First-principles data

We ran TPSS on monoclinic BrFI₂ (space group C2/m, #12) (remark: doubtful: it includes the strain energy of another functional's geometry) and found that its alloy formation enthalpy from the Cmcm parent compounds IBr and IF is -14.38 meV per atom.